DFT results

According to r²SCAN, cubic CdO2 (Pa-3) has an electron density-of-states effective mass of 9.38 mₑ, a m*e along the lightest axis of 2.51 mₑ, an electron effective mass in the heaviest direction of 2.51 mₑ, a CB to CB+1 separation ΔE at the CBM k-point of 1.67 eV, a hole density-of-states effective mass of 2.60 mₑ and a minimum eigenvalue of the hole effective-mass tensor of 1.24 mₑ.

According to r²SCAN+rVV10, ordered ScCrSe1.5S1.5 (R3) has an electron density-of-states effective mass of 2.17 mₑ, a m*e along the lightest axis of 0.98 mₑ, an electron effective mass in the heaviest direction of 1.24 mₑ, a CB to CB+1 separation ΔE at the CBM k-point of 0.56 eV, a hole density-of-states effective mass of 0.72 mₑ and a minimum eigenvalue of the hole effective-mass tensor of 0.89 mₑ.